Computed values

When the reactant complex (RC) for the abstraction TaF5(g) + SiH3(g) → TaF4(g) + SiH3F(g) (doublet) is calculated with PW6B95-D3(BJ)//ωB97X-D3(BJ) (remark: not checked against measurements; strong spin-orbit coupling is left out), the enthalpy at 298 K relative to the separated reactants is -25.2 kJ/mol. When the reactant-complex minimum on the gas-phase potential energy surface for HfI4 + Si(NH2)(OSiH3)3 → Hf(NHSi(OSiH3)3)I3 + HI (singlet; second reactant: a molecular model of an amino group on oxide; surface modeled: silicon oxynitride) is calculated with r2SCAN-D4//ωB97X-D3(BJ) (remark: not checked against measurements), the enthalpy at 298 K relative to the separated reactants is -96.9 kJ/mol. When the product complex of the gas-phase reaction MoH2Cp2 + Si(OSiH3)3 → MoHCp2 + SiH(OSiH3)3 (doublet; second reactant: a molecular model of an E′ centre, which is a threefold Si with an unpaired electron; surface modeled: silica) is calculated with PW6B95-D3(BJ)//ωB97X-D3(BJ) (remark: not checked against measurements), the enthalpy at 298 K relative to the separated reactants is -156.3 kJ/mol. When a reaction intermediate of AlCl3 + BH3 → AlHCl2 + BH2Cl (ligand exchange, gas phase) (singlet, with both the old and the new bonds) is calculated with r2SCAN-D4//ωB97X-D3(BJ) (remark: not checked against measurements), the enthalpy at 298 K relative to the separated reactants is -89.9 kJ/mol. We ran r2SCAN-D4//ωB97X-D3(BJ) on the reactant-side complex (gas-phase protolysis, Al(CH3)3 + HCOOH → Al(HCOO)(CH3)2 + CH4) (singlet) (remark: not checked against measurements) and found that its enthalpy at 298 K relative to the separated reactants is -87.6 kJ/mol. We ran r2SCAN-D4//ωB97X-D3(BJ) on the pre-reactive complex of MoO2Cl2 and NH3 in their gas-phase addition to form MoO(NH2)(OH)Cl2 (singlet) (remark: not checked against measurements) and found that its enthalpy at 298 K relative to the separated reactants is -67.9 kJ/mol. When the reactant complex of the gas-phase reaction C6H5NH2 + Si(OH)3(Si(OH)3) → SiH(OH)3 + Si(OH)3(NHC6H5) (singlet; second reactant: a molecular model of an oxygen vacancy, which is an Si-Si bond; surface modeled: silica) is calculated with ωB97M-V//ωB97X-D3(BJ) (remark: not checked against measurements), the enthalpy at 298 K relative to the separated reactants is -45.0 kJ/mol. We ran PBE0-D3(BJ)//ωB97X-D3(BJ) on the reactant complex (RC) for the abstraction Al(C2H5)3(g) + CH3(g) → Al(CH3CH)(C2H5)2(g) + CH4(g) (doublet) (remark: not checked against measurements) and found that its enthalpy at 298 K relative to the separated reactants is -31.2 kJ/mol. When the reactant complex of the gas-phase ligand exchange ZrF4 + Zn(C2H5)2 → Zr(C2H5)F3 + Zn(C2H5)F (singlet) is calculated with ωB97M-V//ωB97X-D3(BJ) (remark: not checked against measurements), the enthalpy at 298 K relative to the separated reactants is -19.6 kJ/mol. We ran PBE0-D3(BJ)//ωB97X-D3(BJ) on the product-side complex on the gas-phase abstraction pathway from MoO2Cl2 + H to MoO2Cl + HCl (doublet) (remark: not checked against measurements) and found that its enthalpy at 298 K relative to the separated reactants is -58.1 kJ/mol. We ran ωB97M-V//ωB97X-D3(BJ) on the reactant complex of the gas-phase reaction MoOF4 + Si(OSiH3)3 → MoOF3 + SiF(OSiH3)3 (doublet; second reactant: a molecular model of an E′ centre, which is a threefold Si with an unpaired electron; surface modeled: silica) (remark: not checked against measurements) and found that its enthalpy at 298 K relative to the separated reactants is -54.9 kJ/mol. When the product complex of the gas-phase abstraction MoOF4 + SiH3 → MoOF3 + SiH3F (doublet) is calculated with r2SCAN-D4//ωB97X-D3(BJ) (remark: not checked against measurements), the enthalpy at 298 K relative to the separated reactants is -199.4 kJ/mol. When the reactant complex of the gas-phase ligand exchange AlH(CH3)2 + AlH3 → AlH2(CH3) + AlH2(CH3) (singlet) is calculated with ωB97M-V//ωB97X-D3(BJ) (remark: not checked against measurements), the enthalpy at 298 K relative to the separated reactants is -140.9 kJ/mol. When the reactant-side complex (gas-phase insertion, AlCl3 + SiF2 → Al(SiClF2)Cl2) (singlet) is calculated with PW6B95-D3(BJ)//ωB97X-D3(BJ) (remark: not checked against measurements), the enthalpy at 298 K relative to the separated reactants is -87.8 kJ/mol. We ran PW6B95-D3(BJ)//ωB97X-D3(BJ) on the reactant complex of the gas-phase reaction MoOF4 + Si(OH)(OSiH3)3 → MoO(OH)F3 + SiF(OSiH3)3 (singlet; second reactant: a molecular model of a lone silanol; surface modeled: silica) (remark: not checked against measurements) and found that its enthalpy at 298 K relative to the separated reactants is -77.9 kJ/mol. We ran PW6B95-D3(BJ)//ωB97X-D3(BJ) on the exit-channel complex of the protolysis ZrF4(g) + HI(g) → ZrF3I(g) + HF(g) (singlet) (remark: not checked against measurements) and found that its enthalpy at 298 K relative to the separated reactants is 2.1 kJ/mol. We ran ωB97M-V//ωB97X-D3(BJ) on the complex of SiH4 with atomic oxygen that precedes the gas-phase abstraction yielding SiH3 and OH (triplet) (remark: not checked against measurements) and found that its enthalpy at 298 K relative to the separated reactants is -2.0 kJ/mol. When the reactant complex of the gas-phase reaction Si(CH3)3(NHSi(CH3)3) + Si(OH)(NH2)3 → Si(CH3)3(OSi(NH2)3) + Si(CH3)3(NH2) (singlet; second reactant: a molecular model of a silanol on nitride; surface modeled: silicon nitride) is calculated with PBE0-D3(BJ)//ωB97X-D3(BJ) (remark: not checked against measurements), the enthalpy at 298 K relative to the separated reactants is -38.4 kJ/mol. When the reactant complex (RC) of the oxidative addition Ru(CO)3(g) + N2H4(g) → Ru(NH2)2(CO)3(g) (singlet) is calculated with r2SCAN-D4//ωB97X-D3(BJ) (remark: not checked against measurements), the enthalpy at 298 K relative to the separated reactants is -154.9 kJ/mol. When the reactant complex (RC) of the oxidative addition Rh(CH2CHCH2)(CO)(g) + HI(g) → RhH(CH2CHCH2)I(CO)(g) (singlet) is calculated with PW6B95-D3(BJ)//ωB97X-D3(BJ) (remark: not checked against measurements), the enthalpy at 298 K relative to the separated reactants is -79.2 kJ/mol. When an intermediate in the gas-phase addition of NH3 to MoO2Cl2 to form Mo(NH2O)(OH)Cl2 (singlet, whose only reacting bonds are the old H-N and the new N-O) is calculated with ωB97M-V//ωB97X-D3(BJ) (remark: not checked against measurements), the enthalpy at 298 K relative to the separated reactants is 228.0 kJ/mol. When a reaction intermediate of MoI4 + AlCl3 → MoClI3 + AlCl2I (ligand exchange, gas phase) (triplet, with both the old and the new bonds) is calculated with PBE0-D3(BJ)//ωB97X-D3(BJ) (remark: not checked against measurements), the enthalpy at 298 K relative to the separated reactants is -73.9 kJ/mol. We ran ωB97M-V//ωB97X-D3(BJ) on the reactant complex of the gas-phase reaction MoCl5 + cyclo[NHSiH2NHSiH2] → Mo(cyclo[NSiH2NHSiH2])Cl4 + HCl (doublet; second reactant: a molecular model of a silazane ring of two Si; surface modeled: silicon nitride) (remark: not checked against measurements; a structure keeps a stray imaginary mode) and found that its enthalpy at 298 K relative to the separated reactants is -91.7 kJ/mol. We ran r2SCAN-D4//ωB97X-D3(BJ) on the reactant complex of the gas-phase ligand exchange Ir(acac)(CO)2 + AlCl3 → IrCl(CO)2 + Al(acac)Cl2 (singlet; acac: acetylacetonate) (remark: not checked against measurements) and found that its enthalpy at 298 K relative to the separated reactants is -98.7 kJ/mol. We ran PBE0-D3(BJ)//ωB97X-D3(BJ) on the product complex of the gas-phase reaction Si(CH3)2(N(CH3)2)2 + Si(OH)2(OSiH3)2 → Si(CH3)2(N(CH3)2)(OSi(OH)(OSiH3)2) + HN(CH3)2 (singlet; second reactant: a molecular model of a geminal silanol; surface modeled: silica) (remark: not checked against measurements) and found that its enthalpy at 298 K relative to the separated reactants is -126.0 kJ/mol. We ran PW6B95-D3(BJ)//ωB97X-D3(BJ) on the reactant complex of the gas-phase ligand exchange Rh(C2H4)2Cp + Al(CH3)3 → Rh(C2H4)2(CH3) + Al(CH3)2Cp (singlet) (remark: not checked against measurements) and found that its enthalpy at 298 K relative to the separated reactants is -51.0 kJ/mol. When the product complex of the gas-phase protolysis RhCp(CO)2 + HI → RhI(CO)2 + CpH (singlet) is calculated with PW6B95-D3(BJ)//ωB97X-D3(BJ) (remark: not checked against measurements), the enthalpy at 298 K relative to the separated reactants is -42.8 kJ/mol. We ran r2SCAN-D4//ωB97X-D3(BJ) on the product complex of the gas-phase reaction Si(CH3)2(N(CH3)2)2 + cyclo[NHSiH2NHSiH2] → Si(CH3)2(N(CH3)2)(cyclo[NSiH2NHSiH2]) + HN(CH3)2 (singlet; second reactant: a molecular model of a silazane ring of two Si; surface modeled: silicon nitride) (remark: not checked against measurements; a structure keeps a stray imaginary mode) and found that its enthalpy at 298 K relative to the separated reactants is -69.5 kJ/mol. When the reactant complex (RC) of the oxidative addition PtCl2(CO)(g) + HCl(g) → PtHCl3(CO)(g) (singlet) is calculated with PBE0-D3(BJ)//ωB97X-D3(BJ) (remark: not checked against measurements), the enthalpy at 298 K relative to the separated reactants is -84.3 kJ/mol. When an intermediate of the gas-phase ligand exchange RhCl(CO)2 + BH3 → RhH(CO)2 + BH2Cl (singlet, with both the old and the new bonds) is calculated with ωB97M-V//ωB97X-D3(BJ) (remark: not checked against measurements), the enthalpy at 298 K relative to the separated reactants is -175.4 kJ/mol. When the reactant complex of the gas-phase ligand exchange Ti(CH3)2Cp2 + AlH3 → TiH(CH3)Cp2 + AlH2(CH3) (singlet) is calculated with PBE0-D3(BJ)//ωB97X-D3(BJ) (remark: not checked against measurements), the enthalpy at 298 K relative to the separated reactants is -57.0 kJ/mol. We ran PW6B95-D3(BJ)//ωB97X-D3(BJ) on the product complex (PC) for the ligand exchange Ga(CH3)3(g) + AlCl3(g) → Ga(CH3)2Cl(g) + Al(CH3)Cl2(g) (singlet) (remark: not checked against measurements) and found that its enthalpy at 298 K relative to the separated reactants is -141.1 kJ/mol.